Compound & System & Functional & Lowest ω_opt(Γ) (< 0 if imaginary) [cm^-1] \\
\hline
Sb2SeTe2 & free-standing 2D crystal, +1.5% in-plane biaxial strain & LDA & 50.86 \\